Computed values

1. TiAl (P4/mmm), L10 structure, in biaxial tension in (110), equal strains in the plane, free along its normal: GGA-PBEsol mean in-plane Cauchy stress at a biaxial strain of 0.8% 1.74 GPa, mean in-plane Cauchy stress at a biaxial strain of 2% 4.27 GPa, mean in-plane Cauchy stress at a biaxial strain of 4% 8.19 GPa
2. SiC (carborundum) (F-43m), under equibiaxial tensile strain in the (110) plane, relaxed along the normal: RPBE mean in-plane Cauchy stress at a biaxial strain of 12% 38.3 GPa, mean in-plane Cauchy stress at a biaxial strain of 14% 40.3 GPa, mean in-plane Cauchy stress at a biaxial strain of 16% 41.1 GPa, mean in-plane Cauchy stress at a biaxial strain of 18% 41.1 GPa, mean in-plane Cauchy stress at a biaxial strain of 20% 40.1 GPa
3. ZnO (zinc(II) oxide) (P63mc), WZ, isotropic in-plane tensile strain in (11-20), out-of-plane σ_zz = 0: GGA-PBEsol mean in-plane Cauchy stress at a biaxial strain of 12% 22.8 GPa, mean in-plane Cauchy stress at a biaxial strain of 13.3% 23.7 GPa, mean in-plane Cauchy stress at a biaxial strain of 14% 23.7 GPa, mean in-plane Cauchy stress at a biaxial strain of 14.2% 23.4 GPa, mean in-plane Cauchy stress at a biaxial strain of 14.5% 21.8 GPa, mean in-plane Cauchy stress at a biaxial strain of 15% 18.5 GPa